## Ti3Al2 (space group R-3m)
LDA results
remark: doubtful
E_f: -0.3 eV/atom

## BaSrCaB2O6 (space group Cm)
WC results
remark: doubtful: it includes the strain energy of another functional's geometry
energy relative to the composition-weighted average of Ba2CaB2O6 and Sr2CaB2O6 in their C2/m forms: 10.23 meV/atom